r2SCAN+U predicts that Gd7Ti8O26 (space group #1) has a formation energy from the elements of -3.5 eV/atom.
r2SCAN predicts that SrMn3Al9 (space group #12) has a formation energy from the elements of -0.2 eV/atom.
r2SCAN gives L12 Ni3Pt a formation energy from the elements of -0.1 eV/atom.
r2SCAN+rVV10 gives La3Te2S (space group P-3m1) a formation energy from the elements of -2.0 eV/atom.
r2SCAN predicts that Nb3Si (space group #82) has a formation energy from the elements of -0.4 eV/atom.
HSE06 gives ZrNbO4F (space group #17) a formation energy from the elements of -3.2 eV/atom.
r2SCAN+rVV10 gives orthorhombic InS (space group #58) a formation energy from the elements of -0.7 eV/atom. Measurements on it find a formation enthalpy of -32 kcal/mol (298 K).
vdW-DF-cx predicts that Y4P2Cl3 (space group #164) has a formation energy from the elements of -1.9 eV/atom.
PBEsol predicts that Sc8C3OS4 (space group #166) has a formation energy from the elements of -1.7 eV/atom.
r2SCAN gives ThPd (space group Pnma) a formation energy from the elements of -0.8 eV/atom.
r2SCAN predicts that W6Mo (space group R-3) has a formation energy from the elements of 0.0 eV/atom.
r2SCAN predicts that Zn2PI (space group #33) has a formation energy from the elements of -0.5 eV/atom.
r2SCAN+rVV10 predicts that RbPrTe4 (space group #125) has a formation energy from the elements of -1.1 eV/atom.
HSE06 predicts that CaSb4O9 (space group #13) has a formation energy from the elements of -1.5 eV/atom.
HSE06 gives Rb2Tl12Te7 (space group #147) a formation energy from the elements of -0.4 eV/atom.
r2SCAN gives Zr5AlSb3 (space group #193) a formation energy from the elements of -0.8 eV/atom.